{"compound": "the gas-phase protolysis WOF4 + H2O2 → WO(OOH)F3 + HF", "method": "PBE0-D3(BJ)//ωB97X-D3(BJ)", "remark": "the same calculation in ωB97M-V missed its lab check on activation energies", "activation enthalpy at 298 K (from separated reactants, singlet path) [kJ/mol]": 26.9}
{"compound": "the gas-phase protolysis SiHCl2NH2 + NH3 → SiCl2(NH2)2 + H2", "method": "ωB97M-V//ωB97X-D3(BJ)", "remark": "this method missed its lab check on activation energies", "activation enthalpy at 298 K (from separated reactants, singlet path) [kJ/mol]": 125.2}
{"compound": "gas-phase ligand exchange between SiHF3 and SiH4 to form SiH2F2 and SiH3F", "method": "ωB97M-V//ωB97X-D3(BJ)", "remark": "not checked against measurements", "activation enthalpy at 298 K (from separated reactants, singlet path) [kJ/mol]": 172.7}
{"compound": "the gas-phase protolysis TaF5 + CH3CH2OH → Ta(CH3CH2O)F4 + HF", "method": "CCSD(T)//ωB97X-D3(BJ)", "remark": "the same calculation in ωB97M-V missed its lab check on activation energies; the saddle lies below the separated products; its basis overbinds saddles with such heavy atoms, so the barrier is probably too low", "activation enthalpy at 298 K (from separated reactants, singlet path) [kJ/mol]": -20.7}
{"compound": "gas-phase silylation reaction WBr5 + SiH2Cl2 → W(SiHCl2)Br4 + HBr", "method": "PW6B95-D3(BJ)//ωB97X-D3(BJ)", "remark": "not checked against measurements; strong spin-orbit coupling is left out", "activation enthalpy at 298 K (from separated reactants, doublet path) [kJ/mol]": 98.4}
{"compound": "gas-phase protolysis TaH3Cp2 + N2H4 → TaH2(NH2NH)Cp2 + H2", "method": "PW6B95-D3(BJ)//ωB97X-D3(BJ)", "remark": "the same calculation in ωB97M-V missed its lab check on activation energies; part of the path wasn't followed, so the barrier may be higher", "activation enthalpy at 298 K (from separated reactants, singlet path) [kJ/mol]": 182.1}
{"compound": "gas-phase ligand exchange between TaH(CH3)3Cl and SiH4 to form TaH2(CH3)3 and SiH3Cl", "method": "CCSD(T)//ωB97X-D3(BJ)", "remark": "not checked against measurements; the saddle lies below the separated products; its basis overbinds saddles with such heavy atoms, so the barrier is probably too low", "activation enthalpy at 298 K (from separated reactants, singlet path) [kJ/mol]": 87.2}
{"compound": "protolytic elimination of HCl from Ru(OH)Cl3 + H2O to form Ru(OH)2Cl2 in the gas phase", "method": "r2SCAN-D4//ωB97X-D3(BJ)", "remark": "the same calculation in ωB97M-V missed its lab check on activation energies; the saddle lies below the separated products", "activation enthalpy at 298 K (from separated reactants, singlet path) [kJ/mol]": -9.8}
{"compound": "vapor-phase conversion of ReCl5 to Re(CH3N(CH3)NH)Cl4 by protonolysis with (CH3)2NNH2 (byproduct HCl)", "method": "PW6B95-D3(BJ)//ωB97X-D3(BJ)", "remark": "the same calculation in ωB97M-V missed its lab check on activation energies; strong spin-orbit coupling is left out", "activation enthalpy at 298 K (from separated reactants, triplet path) [kJ/mol]": -61.2}
{"compound": "gas-phase reaction (CH3C5H4)Rh(C6H8) + CH3CH2OH → Rh(CH3CH2O)(C6H8) + CH3C5H5", "system": "MeCpH: 1-methylcyclopentadiene, chd: 1,3-cyclohexadiene", "method": "PW6B95-D3(BJ)//ωB97X-D3(BJ)", "remark": "the same calculation in ωB97M-V missed its lab check on activation energies; the saddle lies below the separated products", "activation enthalpy at 298 K (from separated reactants, singlet path) [kJ/mol]": 135.3}
{"compound": "gas-phase Ni(dmap)2 + OH ⟶ Ni(CH3N(CH2)CH2CH(CH3)O)(dmap) + H2O", "system": "dmap: 1-dimethylamino-2-propoxide", "method": "PW6B95-D3(BJ)//ωB97X-D3(BJ) (ωB97X-V for some structures)", "remark": "the same calculation in ωB97M-V missed its lab check on activation energies", "activation enthalpy at 298 K (from separated reactants, doublet path) [kJ/mol]": -58.1}
{"compound": "gas-phase ligand exchange between InCl3 and SiH(CH3)3 to form InHCl2 and SiCl(CH3)3", "method": "r2SCAN-D4//ωB97X-D3(BJ)", "remark": "not checked against measurements", "activation enthalpy at 298 K (from separated reactants, singlet path) [kJ/mol]": 39.7}